LiZrNiIn (F-43m), neutral Zr vacancy, 32-atom cell, from the pure elements; AM05 (remark: doubtful: it includes the strain energy of another functional's geometry); defect formation energy: 2.0 eV
Y₄Ir₄Ga (C2/m), V_Ir⁰ defect (10-fold site), 27-atom host supercell, chemical potentials taken from the elemental phases; HSE06 (remark: doubtful: it includes the strain energy of another functional's geometry); defect formation energy: 1.7 eV
Ag4BiSb (F-43m), neutral Bi-on-Sb antisite, 48-atom cell, from the pure elements; r2SCAN (remark: doubtful); defect formation energy: -0.3 eV
LaCoGa₆ (P4/mmm), La_Co⁰ defect, 32-atom host supercell, chemical potentials taken from the elemental phases; r2SCAN; defect formation energy: 3.4 eV
chalcopyrite AgAlS2 (I-42d), neutral Al vacancy, 40-atom cell, from the pure elements; TM (remark: doubtful: it includes the strain energy of another functional's geometry); defect formation energy: 5.7 eV
NbOBrI₂ (C2), V_O⁰ defect, 30-atom host supercell, chemical potentials taken from the elemental phases; optPBE-vdW (remark: doubtful: it includes the strain energy of another functional's geometry); defect formation energy: 5.1 eV
Ti₅In₂Sb (I4/mmm), Sb_Ti⁰ defect (next to 4 In, 2 Sb and 6 Ti), 32-atom host supercell, chemical potentials taken from the elemental phases; HSE06 (remark: doubtful: it includes the strain energy of another functional's geometry); defect formation energy: 0.9 eV
SrPtAl₂ (R-3m), Bᵢ⁰ defect, 32-atom host supercell, chemical potentials taken from the elemental phases; SevenNet-0 (machine-learned potential); defect formation energy: 1.1 eV